Calculated properties

| formula | symmetry | system | functional | lowest optical phonon at the zone centre (negative if imaginary) [cm⁻¹] |
|---|---|---|---|---|
| Cd3MgSe3Te | P3m1 | - | PET-OMAD-S (machine-learned potential) | 26.45 |
| rhombohedral Pb4S3Se | R-3m, #166 | -2.4% uniaxial strain along [0001] | DFT-LDA | 30.89 |